Computed values

## MgSc₂Hf(110) slab (P4/mmm, no. 123), 4.5 Å film
MGGAC results
density of states within about 0.2 eV of the Fermi level: 0.980 states/eV per atom

## MgSc₃Ni₂(110) slab (P4/mmm, no. 123), 8.9 Å film
r²SCAN results
density of states within about 0.2 eV of the Fermi level: 0.712 states/eV per atom

## FePdNi3 (P-1), (001) surface, 10.7 Å film
HSE12s results
density of states within about 0.2 eV of the Fermi level: 0.242 states/eV per atom
spin polarisation near the Fermi level: -7.73 %
largest spin moment on one atom: 3.644 μB

## Sn₃Ge₄(100) slab (C2/m, no. 12), 14.1 Å film, hydrogen-capped
LDA results
density of states within about 0.2 eV of the Fermi level: 0.018 states/eV per atom

## Hf2ZrNbN4 (I-4m2), (100) surface, 6.7 Å film
r²SCAN results
density of states within about 0.2 eV of the Fermi level: 0.429 states/eV per atom

## SrAg₂InGa(010) slab (Imm2, no. 44), 6.7 Å film
vdW-DF-C09 results
density of states within about 0.2 eV of the Fermi level: 0.489 states/eV per atom

## MoCoNi₂Si₅ (Imm2, no. 44)
MS1 results
density of states within about 0.2 eV of the Fermi level: 0.483 states/eV per atom

## AgSnBi (I4mm, no. 107)
OFR2 results
density of states within about 0.2 eV of the Fermi level: 0.428 states/eV per atom
mean Fermi velocity: 8.594 10⁵ m/s

## YRh₂Zn₄(100) slab (P4₂/mnm, no. 136), 14.7 Å film
LDA results
density of states within about 0.2 eV of the Fermi level: 0.377 states/eV per atom

## PtB(100) slab (I4/mmm, no. 139), 3.8 Å film
HISS+SOC results
remark: doubtful
density of states within about 0.2 eV of the Fermi level: 0.323 states/eV per atom

## RuNi3Cu2 (P3m1), (11-20) surface, 3.8 Å film
HSE results
density of states within about 0.2 eV of the Fermi level: 0.287 states/eV per atom
spin polarisation near the Fermi level: -11.78 %
largest spin moment on one atom: 1.622 μB

## LaZnAl(100) slab (Imm2, no. 44), 6.9 Å film
GGA-PBEsol results
density of states within about 0.2 eV of the Fermi level: 0.848 states/eV per atom

## ScPt₂In(110) slab (P4/mmm, no. 123), 17.0 Å film
r²SCAN+SOC results
density of states within about 0.2 eV of the Fermi level: 0.378 states/eV per atom

## Y₃Co(001) slab (Pnma, no. 62), 6.2 Å film
r²SCAN results
density of states within about 0.2 eV of the Fermi level: 1.169 states/eV per atom

## Mg3La2Zn3 (R3m), (11-20) surface, 7.5 Å film
HSE results
density of states within about 0.2 eV of the Fermi level: 0.543 states/eV per atom

## ScHfRhCo (F4̄3m, no. 216)
optB86b-vdW results
density of states within about 0.2 eV of the Fermi level: 0.767 states/eV per atom
mean Fermi velocity: 4.028 10⁵ m/s
spin polarisation near the Fermi level: 0.79 %
largest spin moment on one atom: 0.615 μB

## Co₃Zn(110) slab (P4/mmm, no. 123), 7.1 Å film
r²SCAN results
density of states within about 0.2 eV of the Fermi level: 0.603 states/eV per atom
spin polarisation near the Fermi level: -47.07 %
largest spin moment on one atom: 2.014 μB

## MnRhCoGa (F-43m), (110) surface, 6.2 Å film
r²SCAN results
density of states within about 0.2 eV of the Fermi level: 0.437 states/eV per atom
spin polarisation near the Fermi level: -6.90 %
largest spin moment on one atom: 4.026 μB

## RhAu3Cu4 (C2/m), (100) surface, 6.0 Å film
HSE results
remark: doubtful
density of states within about 0.2 eV of the Fermi level: 0.221 states/eV per atom

## MgSc₆Cu₅(010) slab (Cmmm, no. 65), 20.8 Å film
BEEF-vdW results
density of states within about 0.2 eV of the Fermi level: 0.829 states/eV per atom

## TaTi₂SiC₄(112̄0) slab (P3m1, no. 156), 6.5 Å film
HSE results
density of states within about 0.2 eV of the Fermi level: 0.208 states/eV per atom

## Y3ScIn4, (110) film, about 10 Å thick, with Ga for the outermost In
GAM results
density of states within about 0.2 eV of the Fermi level: 0.740 states/eV per atom

## Mg₂Sc₂Ir₄B (I4/mmm, no. 139)
HSE12s results
density of states within about 0.2 eV of the Fermi level: 0.201 states/eV per atom

## SrAl (P63/mmc)
LDA results
density of states within about 0.2 eV of the Fermi level: 0.657 states/eV per atom